KCa4(BO3)3 in Amm2, No. 38
functional: r²SCAN
static k value: 25.0

RbIBrCl in Pnma, No. 62
functional: r2SCAN+rVV10
static k value: 7.4